We ran DFT (LDA) on a neutral Ge vacancy in A15 Nb3Ge (Pm-3n) (32-atom cell, Nb-rich) and found that its ΔEf is 3.32 eV.